DFT results

Measurements on MgO (phase not stated) find a band gap of 7.8 eV (bulk value, approximate).
Task: estimate the GW (G0W0 from PBE) result for MgO (space group F-43m).
Answer: theoretical bandgap 5.8 eV

Q: What does DFT-LDA give for WRuO5 (space group Amm2) (remark: doubtful: it includes the strain energy of another functional's geometry)?
A: The enthalpy of formation is -1.9 eV/atom.